* a single Re adatom at an A step (with a square microfacet) of Re(0001): r2SCAN+rVV10 distance to the closest Re atom at the foot of the step 2.46 Å, q_Bader at the step foot -0.15 e, Hirshfeld spin moment, absolute value, at the step's foot 0.00 μB